Calculated properties

## H_i defect in amorphous In-Zn oxide, cation ratio In:Zn = 1:5, 150-atom sample no. 1
r2SCAN + transition-state theory results
remark: a learned potential made the glass; the activation energy is too high, to judge by measurements
lg(D / cm² s⁻¹) at 100 °C for q = +1: -16.7
lg(D / cm² s⁻¹) at 200 °C for q = +1: -13.4
lg(D / cm² s⁻¹) at 300 °C for q = +1: -11.2
lg(D / cm² s⁻¹) at 400 °C for q = +1: -9.7

## H_i in a-Ga$_2$O$_3$, mean over samples
HISS + transition-state theory with r2SCAN prefactors results
remark: a learned potential made the glass; the activation energy is too high, to judge by measurements
trap-limited defect diffusivity at 100 °C as log10(D in cm²/s), E$_F$ at the CBM, trapping in charge state -1: -30.1
trap-limited defect diffusivity at 200 °C as log10(D in cm²/s), E$_F$ at the CBM, trapping in charge state -1: -24.0
trap-limited defect diffusivity at 300 °C as log10(D in cm²/s), E$_F$ at the CBM, trapping in charge state -1: -20.0
trap-limited defect diffusivity at 400 °C as log10(D in cm²/s), E$_F$ at the CBM, trapping in charge state -1: -17.2

## an O vacancy in amorphous InGaZnO4 of low density (4.75 g/cm³), 168-atom sample no. 8
HISS + transition-state theory with r2SCAN prefactors results
remark: a learned potential made the glass; not checked against measurements; the highest saddle's energy is only estimated; corrected for the glass's own relaxation; a lower path may be missing
lg(D / cm² s⁻¹) at 100 °C for q = +2: -25.0
lg(D / cm² s⁻¹) at 200 °C for q = +2: -20.2
lg(D / cm² s⁻¹) at 300 °C for q = +2: -17.1
lg(D / cm² s⁻¹) at 400 °C for q = +2: -14.9

## interstitial H in amorphous In-Ga oxide (In:Ga = 1:5), 180-atom sample no. 8
DD-PBE0 + transition-state theory with r2SCAN prefactors results
remark: a learned potential made the glass; the activation energy is too high, to judge by measurements
trap-limited defect diffusivity at 100 °C as log10(D in cm²/s), E$_F$ at the CBM, trapping in charge state -1: -27.8
trap-limited defect diffusivity at 200 °C as log10(D in cm²/s), E$_F$ at the CBM, trapping in charge state -1: -22.0
trap-limited defect diffusivity at 300 °C as log10(D in cm²/s), E$_F$ at the CBM, trapping in charge state -1: -18.2
trap-limited defect diffusivity at 400 °C as log10(D in cm²/s), E$_F$ at the CBM, trapping in charge state -1: -15.5

## oxygen vacancy in amorphous mixed In–Ga oxide, metal ratio In:Ga = 3:1, mean over samples
HSE06 + transition-state theory with r2SCAN prefactors results
remark: a learned potential made the glass; not checked against measurements
lg(D / cm² s⁻¹) at 100 °C for q = +2: -20.5
lg(D / cm² s⁻¹) at 200 °C for q = +2: -16.5
lg(D / cm² s⁻¹) at 300 °C for q = +2: -13.8
lg(D / cm² s⁻¹) at 400 °C for q = +2: -12.0

## oxygen vacancy in amorphous indium–gallium–zinc oxide (In:Ga:Zn atomic ratio 3:2:1), 174-atom sample no. 1
DD-PBE0 + transition-state theory with r2SCAN prefactors results
remark: a learned potential made the glass; not checked against measurements; the highest saddle's energy is only estimated
trap-limited defect diffusivity at 100 °C as log10(D in cm²/s), E$_F$ at the CBM, trapping in charge state 0: -26.7
trap-limited defect diffusivity at 200 °C as log10(D in cm²/s), E$_F$ at the CBM, trapping in charge state 0: -21.0
trap-limited defect diffusivity at 300 °C as log10(D in cm²/s), E$_F$ at the CBM, trapping in charge state 0: -17.4
trap-limited defect diffusivity at 400 °C as log10(D in cm²/s), E$_F$ at the CBM, trapping in charge state 0: -14.8

## interstitial H in amorphous In2O3, 180-atom sample no. 1
r2SCAN + transition-state theory results
remark: a learned potential made the glass; the activation energy is too high, to judge by measurements
lg(D / cm² s⁻¹) at 100 °C for q = +1: -17.1
lg(D / cm² s⁻¹) at 200 °C for q = +1: -14.0
lg(D / cm² s⁻¹) at 300 °C for q = +1: -11.9
lg(D / cm² s⁻¹) at 400 °C for q = +1: -10.5

## an O vacancy in amorphous In-Zn oxide (In:Zn = 1:2), 156-atom sample no. 6
HSE06 (relaxed in HSE06) + transition-state theory with r2SCAN prefactors results
remark: a learned potential made the glass; not checked against measurements; the highest saddle's energy is only estimated
trap-limited defect diffusivity at 400 °C as log10(D in cm²/s), E$_F$ at the CBM, trapping in charge state 0: -10.2